DFT results

splitting of surface-bound C₂H₅ into surface-bound CH₃CH and one hydrogen adatom on the silicon/titanium-terminated (131) face of C54 TiSi₂ (a-axis shortest, c-axis longest) / rev-vdW-DF2 / stretched C-H bond length in the TS geometry (bond breaking) 1.92 angstrom / transition-state imaginary-mode wavenumber with immobile slab atoms, sign dropped 287 cm⁻¹ / net Bader charge on the adsorbate in the activated complex -1.45 e / zero-point energy correction to the forward activation energy -0.15 eV